triclinic PdTe4 (P1, triclinic) / r2SCAN+rVV10 / ΔHf: -0.16 eV/atom
rock-salt BaSe (Fm-3m, cubic) / r2SCAN+rVV10 / bulk elastic modulus: 41 GPa [expt.: bulk modulus = 43 GPa (high-pressure x-ray diffraction)]
monoclinic Cu2Hg2SnSe5 (C2, monoclinic) / r2SCAN+rVV10, harmonic / lowest Γ-point optical phonon frequency (r2SCAN, negative if imaginary): 20 cm^-1 / highest zone-centre mode frequency from r²SCAN, neglecting LO–TO splitting: 227 cm^-1 / lowest r2SCAN vibrational frequency among modes that double the unit cell (negative for an imaginary mode): 16 cm^-1 / most negative vibrational frequency with the r2SCAN meta-GGA (0 if all frequencies are real): 0 cm^-1 / r²SCAN maximum phonon frequency ω_max: 232 cm^-1 / mode-averaged phonon frequency ω_avg from the r2SCAN meta-GGA: 124 cm^-1
ScOBr (Pmmn) / DFT-HSE06 / theoretical minimum vertical gap between the valence and conduction bands: 4.90 eV